DFT results

Crystal; Space group; Method; Magnetic moment [Bohr magnetons per atom]
orthorhombic Hf1 La1 Rh2; Cmcm; r²SCAN+rVV10; 0.00